DFT results

r2SCAN+rVV10 gives Ta2CTeSe [P3m1] a NN Ta–C separation of 2.23 Å, a NN Ta–Se separation of 2.61 Å and a NN Ta–Te separation of 2.82 Å. r2SCAN predicts that monoclinic barium iridium trioxide [C2/m] has a NN Ir–O separation of 2.01 Å and a NN Ba–O separation of 2.63 Å. r2SCAN gives Cu12As4S13 tennantite a NN Cu–S separation of 2.22 Å and a NN As–S separation of 2.28 Å. r2SCAN+rVV10 predicts that PtSe2 (platinum(IV) selenide) [R-3m] has a NN Pt–Se separation of 2.51 Å. r2SCAN+rVV10 gives Sr6RhPd [Amm2] a NN Sr–Rh separation of 2.99 Å and a NN Sr–Pd separation of 3.07 Å. r2SCAN gives Y3Ga5O12 (YGG) [Ia-3d] a NN Ga–O separation of 1.84 Å and a NN Y–O separation of 2.34 Å. r2SCAN predicts that Ca3Zn4In2 [C2/m] has a Zn–Zn nearest-neighbor distance of 2.60 Å, a NN Zn–In separation of 2.72 Å and a NN Ca–Zn separation of 3.06 Å. r2SCAN predicts that Mg2ZnSe2S [Cmc21] has a NN Zn–S separation of 2.34 Å, a NN Mg–S separation of 2.46 Å and a NN Zn–Se separation of 2.46 Å. r2SCAN gives ferroelectric LiTaO3 [R3c] a NN Ta–O separation of 1.91 Å and a NN Li–O separation of 2.04 Å. r2SCAN+rVV10 gives ErTeI [Pmmn] a NN Er–I separation of 3.00 Å and a NN Er–Te separation of 3.02 Å. r2SCAN+rVV10 gives CsSbPo2 [P21/c] a NN Sb–Po separation of 2.87 Å and a NN Cs–Sb separation of 3.85 Å. r2SCAN+U predicts that TaV2O6 [Amm2] has a NN V–O separation of 1.79 Å and a NN Ta–O separation of 1.90 Å.